Computed values

vdW-DF3-opt1 gives rhombohedral GeSbTe3 [No. 160] (-2.4% axial strain in the [1-100] direction) a calculated energy gap of 0.0 eV.
HSE06 gives monoclinic FeNiPt8 [No. 10] a density of states within about 0.4 eV of the Fermi energy of 0.546 states/eV per atom, a spin polarization ratio near the Fermi energy of -34.76 % and a largest on-site spin moment of 3.601 μB.
r2SCAN predicts that tetragonal SnCdSe2 [No. 115] has a calculated lowest direct bandgap of 0.781 eV.
r2SCAN predicts that cubic K2TiTeO6 [No. 225] has a cell parameter a of 7.815 Å, a mass per unit volume of 4.866 g/cc and a mean nearest-neighbour (NN) spacing of 2.100 Å.
HSE06 predicts that LiMgLaPd2 [I-4m2] (+0.8% uniaxial strain along [100]) has a mean atomic volume of 21 Å³ per atom.
MGGAC predicts that hexagonal Sr2FeAuP2 [No. 187] (remark: not the ground state) has a calculated energy gap of 0.0 eV.
LDA predicts that kesterite Li2CuPS4 has a mean atomic volume of 18 Å³ per atom.
SevenNet-l3i5 (machine-learned potential) gives In2GaAl3N6 [P31m] a lowest optical phonon frequency at Γ (imaginary shown as negative) of 128.1 cm^-1.
PBEsol predicts that Zr2Ti3VO2 [Imm2] (-2.4% uniaxial strain along [010]) (remark: without LO-TO splitting) has a top zone-centre optical mode of 557 cm^-1.
PBEsol predicts that monoclinic KCu3O2 [No. 3] has a polycrystalline shear modulus in the Voigt-Reuss-Hill approximation of 10.90 GPa, a Hill-averaged Young's modulus of 30.46 GPa, a Poisson's ratio (Voigt–Reuss–Hill average) of 0.397, a speed of sound (longitudinal, polycrystalline) of 3.691 km s⁻¹ and a transverse acoustic velocity vT in polycrystalline form of 1.523 km s⁻¹.
r2SCAN gives In4Ga2P3As3 [P3m1] a mean atomic volume of 25 Å³ per atom.
PBEsol gives orthorhombic InGaAlAs3 [No. 20] (remark: doubtful) a static k value of 15.
PBEsol predicts that Na2CuAs [Cmcm] (-1% uniaxial strain along [001]) has a mean atomic volume of 20 Å³ per atom.
PBEsol predicts that tetragonal Ru2NiAl3 [No. 123] has a density of states within about 0.2 eV of the Fermi energy of 0.588 states/eV per atom, a polarization-averaged intraband plasma energy of 5.392 eV, a bare in-plane plasma frequency ωp,ab of 5.829 eV, a ħω_p,c of 4.389 eV, a product of resistivity and electron mean free path, averaged over directions of 9.589 10⁻¹⁶ Ω m² and a resistivity–mean free path product in the basal plane of 8.041 10⁻¹⁶ Ω m².
HSEsol+SOC gives AgY2 [P4/mmm] (on the lattice of MgY2) a calculated energy gap of 0.0 eV.
r2SCAN predicts that Mg3ZnSTe3 [Pmm2] has a calculated energy gap of 2.2 eV.
r2SCAN predicts that tetragonal Zr2Bi [No. 139] has a mean atomic volume of 24 Å³ per atom.
PBEsol gives tetragonal TaRh2Zn [No. 123] a mean atomic volume of 14 Å³ per atom.
PET-OMat-S (machine-learned potential) predicts that tetragonal BaZnCd3 [No. 107] has a bulk modulus B of 33 GPa.
PBEsol predicts that orthorhombic LaCePt2In6 [No. 38] has a net spin moment of 0.1 μB/atom.
rVV10 predicts that hexagonal In2Sb [No. 194] has a ΔEf of 0.0 eV/atom.
r2SCAN gives Ta4NbW5 [P4/mmm] a mean atomic volume of 17 Å³ per atom.
GFN1-xTB (tight binding) gives monoclinic Ga5P2As3 [No. 5] a mean atomic volume of 23 Å³ per atom.
PBEsol predicts that monoclinic Zn2HgAsI3 [No. 6] has a mean atomic volume of 33 Å³ per atom.
PET-OMAD-S (machine-learned potential) predicts that tetragonal In2SbAs [No. 122] has an average lattice thermal conductivity at 300 K of 9.613 W m-1 K-1, a phonon thermal conductivity κph in the plane normal to c at 300 K of 9.743 W m-1 K-1, a lattice thermal conductivity parallel to c (300 K) of 9.353 W m-1 K-1 and a mean κ_lat of the monoisotopic crystal at T = 300 K of 9.631 W m-1 K-1.
r2SCAN predicts that monoclinic TaNb3B2C2 [No. 8] has a ΔEf of -0.4 eV/atom.
PET-OMAD-S+D3(BJ) (machine-learned potential) predicts that hexagonal KBeSb [No. 194] has a bulk modulus B of 43 GPa.
PET-OMat-S (machine-learned potential) predicts that tetragonal CeCoIrGe2 [No. 119] has a single-crystal elastic constant C44 of 79.08 GPa, a Poisson's ratio (Voigt–Reuss–Hill average) of 0.274, a speed of sound (longitudinal, polycrystalline) of 4.599 km s⁻¹, a transverse acoustic velocity vT in polycrystalline form of 2.567 km s⁻¹ and a Debye temperature (elastic) of 327.9 K.
PET-OMAD-S (machine-learned potential) predicts that Pt5Au [P4/mmm] has a mean atomic volume of 15 Å³ per atom.
r2SCAN gives triclinic RbCdYBr5Cl [No. 1] (+1% axial strain in the [001] direction) (remark: without LO-TO splitting) a top zone-centre optical mode of 248 cm^-1.
LDA gives NiAs-type TiSe [P63/mmc] (-2% biaxial strain in the (11-20) plane) (remark: doubtful) an average vF of 2.324 10⁵ m/s.
PBEsol gives orthorhombic In2GaAlAs4 [No. 38] (remark: without LO-TO splitting) a top zone-centre optical mode of 336 cm^-1.